| formula | space group | case | functional | remark | result |
|---|---|---|---|---|---|
| initially bare NiSi(010), in the setting Pnma, whose b is the shortest axis, after adsorbing 21.3 H per nm² | - | reaction 1/2 H2(g) → H(surface), 1.13 nm² cell | rev-vdW-DF2//r2SCAN+rVV10 | not checked against measurements; a rebuilt layer, which a real surface needn't reach; the starting surface has a lower form | average reaction energy from zero to this coverage -0.16 eV; ΔEr averaged over the coverage interval starting at 14.2 nm⁻² and ending at this coverage 0.06 eV |
| amorphous SiO₂ with 4.1×10¹⁴ OH/cm² | - | reaction O-[C5H13O2Si]* + Hf(OtBu)4 → O-Hf(OtBu)3* + [C5H13O2Si]OtBu (Hf(OtBu)4 = tetrakis(tert-butoxo)hafnium) at a full inhibitor layer of trimethoxy(propyl)silane (bound by Si(nPr)(OMe)3 + H* → SiC5H13O2* + CH4O; 2.8 per nm²), less one molecule per cell,, 1.45 nm² supercell | optB88-vdW//r2SCAN+rVV10 | not checked against measurements; an unconfirmed saddle; crowded by its periodic images; one patch of a glass that a learned potential made; the slab has a lower form | energy barrier with respect to the adsorbed state 2.33 eV |
| AlCu | C2/m | Cu randomly substituted for Al, concentration 6% on the aluminum sublattice, 3.0 per 100 sites overall | DFT (PBEsol) | - | typical nearest-neighbor distance d(Al–Al) 2.86 angstrom; typical nearest-neighbor distance from Al to Cu 2.44 angstrom; typical nearest-neighbor distance d(Cu–Cu) 2.53 angstrom |
| Al(CH₃)₃ on Al-terminated Al₃Ta(110) | - | - | rev-vdW-DF2 | some starts fell apart, so it may be short-lived | zero-point energy change on adsorption (ΔZPE) 0.04 eV; Bader charge on the adsorbate (net) -0.85 e; ΔWF on adsorption, 1.4 nm² per adsorbate -0.19 eV; highest harmonic vibrational frequency of the adsorbate 2992 1/cm |
| atomic Rh adsorbed on Rh(111) | - | - | RPBE//rev-vdW-DF2 | the same calculation in rev-vdW-DF2 missed its lab check | formation energy with respect to Rh(s) 1.36 eV |
| am-InGaZnO₄ | - | O atom (bonded to 2 In, 1 Ga and 1 Zn; 3.93 Å from the defect) at interstitial H (charge -1; as a hydroxyl; nearest metals Ga at 2.4 Å, Ga at 2.5 Å, Zn at 2.8 Å, Ga at 2.9 Å and Ga at 3.1 Å) | HSE06 on r2SCAN geometries | such values missed their lab check; a learned potential made the glass; metals trap two of the electrons, and in HSE06 such forms are almost never as stable as charge +1 | ¹⁷O quadrupolar coupling constant C_Q -2.00 MHz |
| gas-phase reaction SiF3(NHtBu) → SiF3 + NHtBu | - | - | ωB97M-V//PBE0-D3(BJ) | not checked against measurements | bond dissociation energy at 298 K (as an enthalpy) 481.1 kJ mol⁻¹; reaction Gibbs energy, ΔrG, at T = 298 K and p = 1 bar 426 kJ mol⁻¹; reaction Gibbs energy, ΔrG, at T = 500 K and p = 1 bar 387 kJ mol⁻¹; reaction Gibbs energy, ΔrG, at T = 700 K and p = 1 bar 348 kJ mol⁻¹ |
| IrS(g) + e⁻ → Ir(g) + S⁻(g) | - | - | ωB97M-V//ωB97X-D3(BJ) | not checked against measurements; includes a large, rough spin-orbit shift | thermodynamic threshold energy at 0 K 1.93 eV |
| gas-phase EI fragmentation MnBr₃ + e⁻ → [MnBr₂]⁺ + Br + 2e⁻ | - | - | B2GP-PLYP-D3(BJ)//ωB97X-D3(BJ) | not checked against measurements | thermodynamic threshold energy at 0 K 11.27 eV |
| SnTaS2 | P63/mmc | r2SCAN structure | DFT (PBEsol) | - | Sharvin conductance per unit area through the (0001) plane 0.114 ×10¹⁵ S/m²; Sharvin conductance per unit area through the (10-10) plane 0.346 ×10¹⁵ S/m²; Sharvin conductance per unit area through the (11-20) plane 0.329 ×10¹⁵ S/m²; Sharvin conductance per unit area through the (10-11) plane 0.347 ×10¹⁵ S/m² |
| a-SiO₂ with OH:Si = 1:6 (Si₃₆O₇₅H₆ cell) | - | one CO molecule, at rest in the lowest-energy site of one cell, centered 3.27 Å from the nearest atom of the pristine glass, shortest contact C–O 3.13 Å | r2SCAN+rVV10 | the glass is a bond-switching model | maximum guest harmonic frequency in the frozen-host approximation 2190 1/cm; ω_harm of the guest (2nd highest mode, fixed host) 140 1/cm; 3rd highest guest harmonic frequency in the frozen-host approximation 90 1/cm; 4th highest harmonic frequency of the guest (host atoms fixed) 80 1/cm; 5th highest harmonic frequency of the guest (host atoms fixed) 70 1/cm; 6th highest harmonic frequency of the guest (host atoms fixed) 50 1/cm |
| ruthenium (10-11) substrate carrying an adsorbed layer of atomic carbon | - | surface cell area 0.93 nm² | RPBE//rev-vdW-DF2 | - | average formation energy per adsorbate with respect to CH₄ and H₂ gases, 1.1 adsorbates/nm² 0.89 eV; average formation energy per adsorbate with respect to CH₄ and H₂ gases, 4.3 adsorbates/nm² 1.13 eV; average formation energy per adsorbate with respect to CH₄ and H₂ gases, 5.4 adsorbates/nm² 1.31 eV; average formation energy per adsorbate with respect to CH₄ and H₂ gases, 7.6 adsorbates/nm² 1.60 eV |
| aqueous conversion of [Zr(O2)(OH)2(H2O)2] (roughly trigonal prismatic, singlet, ligand bound by 2 O) to [Zr(HO2)(OH)3(H2O)] (octahedral, singlet, ligand bound by 1 O and 1 OH, protonated at coordinated O) | - | balanced by liquid water; ligand, in any protonation state: peroxide | ωB97M-V/SMD//B3LYP-D4 with no outer waters | not checked against measurements | standard-state Gibbs free energy change (25 °C) 7.0 kJ mol⁻¹ |
| amorphous Si₃N₄ with surface densities of 4.3 NH₂ and 4.3 NH per nm² | - | reaction N-H* + Ru(EtCp)2 → N-Ru(EtCp)* + EtCpH (Ru(EtCp)2 = bis(ethylcyclopentadienyl)ruthenium) at a full inhibitor layer of HCOOH (bound by HCOOH + NH2* → CHO2* + NH3; 4.3 per nm²), 1.16 nm² supercell | r2SCAN+rVV10 | not checked against measurements; its edge-sharing tetrahedra may be unusually reactive; one patch of a glass that a learned potential made; the slab has a lower form | transition-state energy relative to the separated reactants 1.88 eV; energy barrier with respect to the adsorbed state 2.98 eV; ΔETS = ETS(with inhibitor) − ETS(without inhibitor), best site on each surface 0.27 eV; reaction energy with the products still adsorbed, referenced to the separated reactants 0.85 eV; reaction energy including product desorption, relative to the separated reactants 2.30 eV |
| bare RuAl(110) surface | - | surface Al atom (bonded to 6 Ru and 4 Al, and to C of the adsorbate; level with the adsorbate-free surface's top heavy atom) beside reacted Pt(MeCp)Me3 (split into C8H12Pt (on Al and Ru), CH3 (on Al and Ru) and H (on Ru)), adsorbed at a surface density of 1.00 × 10¹⁴ per cm² | RPBE ΔSCF on r2SCAN+rVV10 geometries | its lab check passed, but had no case like this; its calibration, in a metal, may not carry over; other products may be lower | aluminum 2p3/2 electron binding energy below the Fermi level after calibration against a single experimental peak 72.28 eV |
| gaseous HfF(NH3)⁻ | - | triplet, anion of: amminefluorohafnium | r2SCAN-D4//ωB97X-D3(BJ) | the singlet is spin-contaminated, so the true gap is probably about twice this; a ground state's spin is unsure; more diffuse functions might bind the anion more | electronic energy of the singlet state with respect to the triplet state 0.01 eV |
| the aqueous cleavage of the Ge-H bond of Ge(SiH3)F2-H (a cluster model of SiGe) by HF2⁻ | - | 3 further explicit waters, etchant at 1 mol/L, associative path | LC-ωPBE-D3(BJ)/SMD//B3LYP-D4 | this method missed its lab check; in ωB97M-V/SMD it lies below a neighboring minimum, so is no barrier from that side | Gibbs free energy of TS2 (Ge–F bond formation and 2 H transfers) relative to the separated reactants at 25 °C 59.0 kJ mol⁻¹ |
| monoclinic (P21/c) Hf0.5Zr0.5O2 with Mg on 3.12% of the cation sites and W on 3.12% of the cation sites | - | stress-free, one quasi-random Hf15Zr15MgWO64 cell | DFT (PBEsol) | - | orientationally averaged static dielectric constant, clamped cell 19.9; lowest principal static dielectric constant at constant strain 16.3; intermediate principal static dielectric constant (strain-clamped) 20.8; largest principal low-frequency dielectric constant, clamped (fixed strain) 22.8 |
| Al-doped polar orthorhombic Hf₀.₅Zr₀.₅O₂ (Pca2₁) with Al on 6.25% of cation sites and charge-compensating vacancies on 1.56% of O sites | - | (001) layer strained biaxially by -3%, random alloy modelled by a single Hf₁₅Zr₁₅Al₂O₆₃ SQS, no domain walls, long axis as 1 and polarization direction as 3, fluorite taken as the nonpolar reference | DFT (LDA) | not checked against measurements | C11 459 GPa; C22 421 GPa; C33 457 GPa; C23 173 GPa; C13 153 GPa; C12 225 GPa |
| polar orthorhombic (Pca21) Hf0.5Zr0.5O2 with Ge on 6.25% of the cation sites and Ti on 6.25% of the cation sites | - | stress-free, one quasi-random Hf14Zr14Ge2Ti2O64 cell, single domain, axis 1 the long one and 3 along the polarization as counted from fluorite | r2SCAN+rVV10 | not checked against measurements; functionals disagree widely | piezoelectric stress constant e33 -2.22 C/m² |
| gas-phase ion-pair formation e⁻ + NiPr → iPr⁻ + N⁺ + e⁻ | - | parent molecule: isopropylnitrene | B2GP-PLYP-D3(BJ)//ωB97X-D3(BJ) | not checked against measurements | thermodynamic threshold energy at 0 K 17.85 eV |
| wz-Al₀.₇₅Sc₀.₂₅N with a cation-site Ga concentration of 16.7% | - | (0001) film, in-plane biaxial strain -2%, a single quasi-random Al₂₈Sc₁₂Ga₈N₄₈ configuration | r2SCAN+rVV10 | - | effective CN of N 3.8; average bond distance of N to its bonded neighbors 1.923 angstrom |
| Σ25 (430)[001] symmetric tilt grain boundary in rock-salt TiN | - | - | LAK + Landauer transport | the same calculation in r2SCAN missed its lab check on pure metals' clean boundaries | Sharvin-corrected specific resistance 0.778 fΩ m²; mean electron reflection probability 49.4 %; Landauer conductance per unit area 0.6347 ×10¹⁵ S/m² |
| amorphous oxide of Ga and Zn in the atomic ratio 2:1 | - | Ga atom (bonded to 4 O; 3.30 Å from the defect) at an O vacancy holding two H (charge 0; as two H on metals; the missing O was bonded to 3 Ga; nearest metals Ga at 1.6 Å, Ga at 2.2 Å, Ga at 3.1 Å, Zn at 3.2 Å and Ga at 3.3 Å) | DFT (r2SCAN) | such values missed their lab check; a learned potential made the glass | ⁷¹Ga NMR quadrupolar coupling parameter C_Q -13.4 MHz; ηQ 0.36 |